Crystal	Space group	Functional	CIELAB lightness L*	a* (CIELAB colour)	CIE 1976 b* coordinate	Chroma in the CIE L*a*b* colour space
CaMg₄Zn₂	Cmmm	DFT (r2SCAN)	89	0.00	-3	3